Simulation summary

single Ru atom adsorbed on a two-monolayer pseudomorphic Ru film on Pt(111)
functional: transition-state theory on r2SCAN+rVV10
remark: not checked against measurements; the added element's arrangement is assumed
single-path hopping rate in the most favourable direction at 25 °C: 360 s⁻¹
single-path hopping rate in the most favourable direction at 100 °C: 36000 s⁻¹
single-path hopping rate in the most favourable direction at 250 °C: 6.8e+06 s⁻¹
single-path hopping rate in the most favourable direction at 400 °C: 1.2e+08 s⁻¹

wurtzite GaN (space group P63mc), B on Ga's site next to interstitial H, charge +1, Cs symmetry, atom: the defect's H, with 1 N as neighbours
functional: r²SCAN
largest principal self-force constant with all other atoms frozen: 43.1 eV/Å²
second-largest eigenvalue of the single-atom Hessian (all other atoms frozen): 2.20 eV/Å²
on-site force constant along the softest direction (all other atoms fixed): 1.95 eV/Å²
E$_{ZP}$(H) − E$_{ZP}$(D) in the harmonic approximation: 87 meV

clean Si(001)-2×1 having a lone carbon atom in the subsurface position just under the site, reaction AsH3(g) → AsH2* + H* (dissociative adsorption) at the two atoms of one dimer (bare Si and bare Si), periodic surface cell, 2.36 nm²
functional: r2SCAN+rVV10
r(As-Si), bond formed, in the product geometry: 2.38 Å
r(H-Si), bond formed, in the product geometry: 1.49 Å

surface reaction AlCl2* + CuCl* ⟶ AlCl3* + Cu* on the Al-terminated (001) slab of θ-phase CuAl2
functional: RPBE//rev-vdW-DF2
remark: this method puts whole depositions too far uphill; the surface itself rearranges
reaction energy with each species adsorbed separately: 0.05 eV

gas-phase ion-pair formation e⁻ + SnMe3(dmp) → SnMe2(dmp)⁺ + CH3⁻ + e⁻, dmp: 3-dimethylaminopropyl
functional: ωB97M-V//ωB97X-D3(BJ)
remark: not checked against measurements
thermodynamic threshold energy at 0 K: 7.32 eV

a free-standing (110) film of 8 cation layers cut from monoclinic (P21/c) ZrO2, 1×2 cell, bare
functional: r2SCAN+rVV10
remark: not checked against measurements
average surface M–O_2c bond length: 1.99 Å
mean Bader charge q$_{B}$ of μ_2-O at the surface: -1.25 e
average surface M–O_3c bond length: 2.12 Å
mean Bader charge q$_{B}$ of μ_3-O at the surface: -1.32 e

ZrNi2Al5 (space group I4/mmm)
functional: GGA-PBEsol
remark: not checked against measurements
(ρ₀λ)_a, constant mean free path: 13.4 ×10⁻¹⁶ Ω m²
(ρ₀λ)_c, constant mean free path: 33.7 ×10⁻¹⁶ Ω m²
direction-averaged ρ₀λ product (constant mean free path approximation): 16.8 ×10⁻¹⁶ Ω m²

[Ni(C$_{2}$H$_{3}$N$_{3}$)(H$_{2}$O)$_{5}$]²⁺ + C$_{2}$H$_{3}$N$_{3}$ ⇌ [Ni(C$_{2}$H$_{3}$N$_{3}$)$_{2}$(H$_{2}$O)$_{4}$]²⁺ + H$_{2}$O in water, ligand, in any protonation state: 1,2,4-triazole
functional: ωB97M-V/SMD//B3LYP-D4 with 12 explicit outer waters
remark: this method missed its lab check; the method's mean absolute error on like measurements is 1.8 log units
log K for binding at 25 °C: 3.8
Δ$_{r}$G° at 25 °C: -22.0 kJ mol⁻¹

single gas-phase pair of neutral F and Ne atoms, lowest state found, E(AB) − E(A) − E(B)
functional: scalar-relativistic CCSD(T)
remark: not checked against measurements
V(r = 1.3 Å): 6.112 eV
V(r = 1.4 Å): 3.826 eV
V(r = 1.5 Å): 2.397 eV
V(r = 1.6 Å): 1.500 eV
V(r = 1.8 Å): 0.579 eV
V(r = 2 Å): 0.214 eV

single gas-phase pair of neutral K and Sb atoms, lowest electronic state found, head-on collision, vs. center-of-mass energy
functional: scalar-relativistic r2SCAN
remark: not checked against measurements
classical turning point at 1000 eV: 0.601 Å
classical turning point at 3000 eV: 0.4071 Å

Mo((CH3)3CN)2(N(CH3)2)2 adsorbed on Mo(110) precovered with 9.1 O per nm², cell cross-section 1.75 nm^2
functional: r2SCAN+rVV10//rev-vdW-DF2
remark: the same calculation in rev-vdW-DF2 missed its lab check on clean surfaces; the layer rearranges into a higher form than its reference, and a lower one may exist
surface binding energy of the adsorbate, E$_{b}$ (negative if bound): -3.53 eV
coverage-induced change in adsorption energy from the clean surface (positive if weaker): 1.74 eV

Cl(ads) on RuAl(100) (Al termination, O precoverage 20.5 nm⁻²), cell cross-section 1.07 nm^2
functional: rev-vdW-DF2
remark: the surface itself rearranges; the layer rearranges into a lower form than its reference; may include a further rebuilding of the surface
d(Cl_ads–Al_surf), shortest: 2.23 Å

β-Si3N4 (space group P63/m), P on Si's site next to interstitial H, net spin 0 μB at charge +2 and 1 μB at charge +1, in a metastable form at charge +1
functional: HISS
remark: one charge is never the lowest (negative U); the pair isn't bound at some charges; this method missed its lab check
trap level E$_{t}$ − E$_{v}$ (2+/+): 4.81 eV
trap depth E$_{c}$ − E$_{t}$ (2+/+): 1.81 eV

Hf on Ga's site with added H near the interface of amorphous Al2O3 on amorphous InGaZnO4, 3.8 Å into the amorphous InGaZnO4 from interface 1
functional: HISS
remark: one site in one model; one charge is only metastable; the glass itself may hold the carrier; includes a wider rearrangement of the stack; the same calculation in HSE06 missed its lab check
E(+2/0) − E$_{V}$, with E$_{V}$ of amorphous InGaZnO$_{4}$: 3.91 eV

amorphous In-Zn mixed oxide with a molar In-to-Zn ratio of 1:5, Zn atom (bonded to 4 O at 1.96 to 2.04 Å), pristine, quenched model 1
functional: r²SCAN
remark: such values missed their lab check; a learned potential made the glass
⁶⁷Zn quadrupole coupling constant (C_Q): 25.3 MHz
EFG tensor asymmetry: 0.44

aqueous conversion of [WO(O2)(OH)2(H2O)2] (distorted pentagonal bipyramidal, singlet, ligand bound by 2 O) to [WO(O2)(OH)2(H2O)] (octahedral, singlet, ligand bound by 2 O), balanced by liquid water; ligand, in any protonation state: peroxide
functional: ωB97M-V/SMD//B3LYP-D4 with no outer waters
remark: not checked against measurements
Gibbs energy change under standard-state conditions at 25 °C: 4.5 kJ mol⁻¹